Simulation summary

SrCuInS3 (Cmcm) | MACE-MPA-0 (machine-learned potential) (remark: without LO-TO splitting) | highest phonon wavenumber at q = 0 (without LO–TO splitting): 268 cm^-1
rhombohedral ZrYSb2 (R-3m, no. 166) | PBEsol (remark: without LO-TO splitting) | highest phonon wavenumber at q = 0 (without LO–TO splitting): 204 cm^-1
tetragonal NiPt2Co (P4/mmm, no. 123) | PBEsol (remark: without LO-TO splitting) | highest phonon wavenumber at q = 0 (without LO–TO splitting): 242 cm^-1
tetragonal InV2 (I4/mmm, no. 139) | PET-OMAD-S (machine-learned potential) (remark: without LO-TO splitting) | highest phonon wavenumber at q = 0 (without LO–TO splitting): 277 cm^-1
tetragonal ScSrBa2 (P4mm, no. 99) | r²SCAN+SOC (remark: without LO-TO splitting) | highest phonon wavenumber at q = 0 (without LO–TO splitting): 146 cm^-1
orthorhombic Zn4AgIr2 (Cmmm, no. 65) | SevenNet-l3i5 (machine-learned potential) (remark: without LO-TO splitting) | highest phonon wavenumber at q = 0 (without LO–TO splitting): 239 cm^-1
TiRu2PtAl2 (Cmmm) | PET-OMAD-S (machine-learned potential) (remark: without LO-TO splitting) | highest phonon wavenumber at q = 0 (without LO–TO splitting): 342 cm^-1
Ni2Ga2Sn (P-3m1) | PBEsol (remark: without LO-TO splitting) | highest phonon wavenumber at q = 0 (without LO–TO splitting): 267 cm^-1
Be2Hg4TeSe5 (Cm), -3% biaxial strain in the (001) plane | HSE06 (remark: without LO-TO splitting) | highest phonon wavenumber at q = 0 (without LO–TO splitting): 527 cm^-1
ZrSi2CGe2 (Imm2) | r2SCAN (remark: without LO-TO splitting) | highest phonon wavenumber at q = 0 (without LO–TO splitting): 755 cm^-1
tetragonal InAg2Au (P4/mmm, no. 123) | r2SCAN (remark: without LO-TO splitting) | highest phonon wavenumber at q = 0 (without LO–TO splitting): 145 cm^-1
rhombohedral ZrCdN2 (R-3m, no. 166) | MACE-MPA-0 (machine-learned potential) (remark: without LO-TO splitting) | highest phonon wavenumber at q = 0 (without LO–TO splitting): 563 cm^-1